{"formula": "tetragonal F₄HgRb₂", "sg": "#139", "case": "pressurized to 1 GPa", "xc": "PBEsol", "CBM effective mass [m_0]": 0.61}